Computed values

Task: estimate the r2SCAN molecular dynamics result for the recoil ejection of F from the surface of (2×1)-reconstructed Si(100) surface with one H per dimer atom, to which 2.5 HF per nm² are then added (kick along the outward normal to the F atom, which has 1 F-Si bond to the surface and is outermost, 1.18 nm² cell at 0 K, one trajectory after a recoil of 5.077 eV, the departing fragment being the kicked atoms with any ligands that hung on them, less any that have broken away) (remark: may be off, as the trajectory didn't conserve energy well).
Answer: largest surface-ward force on the departing fragment 4.32 eV/Å and elevation gain of the outgoing fragment where the pull-back force peaks 1.45 angstrom

Q: What does r2SCAN molecular dynamics give for the recoil ejection of HfCl from the surface of reconstructed clean m-HfO$_2$(001) surface, subsequently with O exchanged for 2 Cl (5.7 per nm²) (kick along the outward normal to the group HfCl as a whole, which has 2 Hf-O and 3 Hf-Cl bonds to the surface and whose Hf lies 2.26 Å below the highest atom, 1.06 nm² cell at 0 K, one trajectory after a recoil of 10.42 eV, the departing fragment being the kicked atoms with any ligands that hung on them, less any that have broken away) (remark: may be off, as the trajectory didn't conserve energy well)?
A: The largest surface-ward force on the departing fragment is 7.21 eV/Å and the elevation gain of the outgoing fragment where the pull-back force peaks is 1.17 angstrom.